Simulation summary

SevenNet-0 (machine-learned potential) predicts that Ba1 Mg1 O6 Sr1 W1 in F-43m, cubic has a volume of 13 Å³/atom. WC gives As1 Au2 S4 Zn1 in I-42m, tetragonal (remark: doubtful: it includes the strain energy of another functional's geometry) a formation enthalpy of 0.0 eV atom⁻¹. PET-OMat-S (machine-learned potential) gives ordered Ga0.75Al0.25P0.5Sb0.5 in Amm2, orthorhombic a Debye temperature from elastic constants of 318.0 K. PBEsol gives wurtzite beryllia (+1% biaxial strain in the (10-10) plane) a strain-induced change in total energy of 1.893 meV per atom and an average in-plane normal stress (+ tensile, − compressive) of 4.761 GPa. r²SCAN gives Ag1 Sn2 in I4/mcm, tetragonal a lowest q = 0 optical phonon frequency ν_opt (minus sign if imaginary) of 14.20 cm^-1. LDA predicts that ordered VSe0.75S1.25 in Cm, monoclinic (remark: doubtful) has a formation enthalpy of -1.0 eV atom⁻¹. rev-vdW-DF2 predicts that Mo1 Nb2 Zr1 in Cmmm, orthorhombic has a density of states within about 0.4 eV of the Fermi energy of 1.122 states/eV per atom. r²SCAN gives ordered Mg0.5Zn0.5O in P-6m2, hexagonal (at 4 GPa) a unit cell dimension a of 3.443 Å, a lattice constant c of 4.237 Å, a mass density of 4.644 g/cm³, a mean nearest-neighbour distance of 1.988 Å, a minimum first-shell coordination distance d_min of O of 1.988 Å and a distance from O to its farthest first-shell neighbor of 2.119 Å.